La2RhAu3Al4 in P-4m2 by r2SCAN meta-GGA → La 5d partial density of states at the Fermi level per eV per La atom 0.92, La 4f partial density of states at the Fermi level per eV per La atom 0.076, Rh 4d partial density of states at the Fermi level per eV per Rh atom 0.78, Au 5d partial density of states at the Fermi level per eV per Au atom 0.10, Al 3p partial density of states at the Fermi level per eV per Al atom 0.51
Ir7Pt in Fm-3m by r2SCAN meta-GGA → Ir 5d partial density of states at the Fermi level per eV per Ir atom 0.98, Pt 5d partial density of states at the Fermi level per eV per Pt atom 0.81
Hf3Zr2Rh2 in C2/m, no. 12 by r2SCAN meta-GGA → Hf 5d partial density of states at the Fermi level per eV per Hf atom 0.75, Zr 4d partial density of states at the Fermi level per eV per Zr atom 1.42, Rh 4d partial density of states at the Fermi level per eV per Rh atom 0.32
LaBC in P2_12_12_1, no. 19 by r2SCAN meta-GGA → La 5d partial density of states at the Fermi level per eV per La atom 0.53, La 4f partial density of states at the Fermi level per eV per La atom 0.090, B 2p partial density of states at the Fermi level per eV per B atom 0.14, C 2p partial density of states at the Fermi level per eV per C atom 0.11